DFT results

- EuRbO2 in No. 166: r2SCAN net moment 1.50 μB/atom
- PdBaN in No. 131: r2SCAN mean Bader charge (Ba) 1.36 e, mean Bader charge (Pd) -0.08 e, mean Bader charge (N) -1.27 e
- Ga2CoGeO6 in No. 15: r²SCAN+U electrons per atom (filled shells, Ge 4s) 0.6, band centre from the valence band top (filled shells, Ge 4s) -8.74 eV, electrons per atom (filled shells, Ge 4p) 0.9, band centre from the valence band top (filled shells, Ge 4p) -5.75 eV, electrons per atom (filled shells, O 2p) 5.0, band centre from the valence band top (filled shells, O 2p) -3.78 eV
- Ca5LaAu6 in Cmmm: r2SCAN mean Bader basin volume (Ca) 13.9 Å³, mean Bader basin volume (La) 21.8 Å³, mean Bader basin volume (Au) 32.9 Å³
- Au4Mg2Ca3 in No. 12: r2SCAN states at the Fermi level 0.50 per eV per atom
- Cd4OF6 in No. 137: GW (G₀W₀@r²SCAN) calculated least direct gap 4.60 eV, quasiparticle weight at valence top 0.77, quasiparticle weight at conduction bottom 0.86, calculated band gap with spin-orbit coupling 4.58 eV, calculated least direct gap with spin-orbit coupling 4.58 eV
- NbTaFeO6 in No. 102: r²SCAN+U energy of formation -2.78 eV/atom
- ordered AgTe0.5S0.5 in No. 1: r2SCAN mean Bader charge (Ag) 0.27 e, mean Bader charge (Te) 0.13 e, mean Bader charge (S) -0.67 e